{"formula": "WF6 adsorption on the bare tetragonal-phase SrTiO3(001) slab, SrO termination", "case": "associative (non-dissociative) adsorption at 0.83 nm⁻²", "xc": "r²SCAN+rVV10", "remark": "the real surface's reconstruction is left out", "shortest adsorbate–surface F–Sr distance [Å]": 2.56, "shortest adsorbate–surface W–O distance [Å]": 1.78, "largest Δd(W-F) on adsorption [Å]": 0.139}